DFT results

AgCrSe$_2$ [P-3m1, trigonal]
functional: r2SCAN meta-GGA
valence band effective density of states N$_v$ at room temperature: 4e+19 cm⁻³
splitting between the top valence band and the next same-spin band: 0.00 eV
energy distance to the opposite-spin VBM: 0.09 eV

NiO$_3$Ti [P1, triclinic]
functional: r2SCAN+U
valence band effective density of states N$_v$ at room temperature: 2.3e+20 cm⁻³
splitting between the top valence band and the next same-spin band: 0.02 eV
energy distance to the opposite-spin VBM: 0.07 eV

Ag$_5$Cl$_{12}$Pt [P-1, triclinic]
functional: r2SCAN+rVV10
valence band effective density of states N$_v$ at room temperature: 1.4e+20 cm⁻³
splitting between the top valence band and the next same-spin band: 0.02 eV
energy distance to the opposite-spin VBM: 0.12 eV

NiO$_{12}$Pu$_3$Rb$_2$ [R-3m, rhombohedral]
functional: r2SCAN meta-GGA
valence band effective density of states N$_v$ at room temperature: 3.7e+19 cm⁻³
splitting between the top valence band and the next same-spin band: 0.49 eV
energy distance to the opposite-spin VBM: 0.37 eV